Simulation summary

the gas-phase dissociative electron attachment e⁻ + ReMe4 → ReMe3⁻ + CH3; B2GP-PLYP-D3(BJ)//ωB97X-D3(BJ) (remark: not checked against measurements); thermochemical threshold Eth(0 K) 2.20 eV
gas-phase ion-pair formation e⁻ + Ag(PMe3) → Ag⁻ + PMe3⁺ + e⁻; CCSD(T)//ωB97X-D3(BJ) (remark: not checked against measurements); thermochemical threshold Eth(0 K) 7.09 eV
the gas-phase dissociative ionization e⁻ + PhSH → C6H5S⁺ (SMILES [S]c1ccccc1) + H + 2 e⁻, parent molecule: benzenethiol; B2GP-PLYP-D3(BJ)//ωB97X-D3(BJ) (remark: not checked against measurements; a ground state's spin is unsure); thermochemical threshold Eth(0 K) 11.67 eV
the gas-phase dissociative ionization e⁻ + ZrCl(NH2)2 → Zr(NH2)2⁺ + Cl + 2 e⁻; CCSD(T)//ωB97X-D3(BJ) (remark: not checked against measurements); thermochemical threshold Eth(0 K) 11.51 eV